First-principles data

AsPPt in P213
functional: r2SCAN
shear modulus: 115 GPa
E: 282 GPa

Bi2OSr4 in I4mm
functional: r2SCAN0
net magnetization: 0.0 Bohr magnetons per atom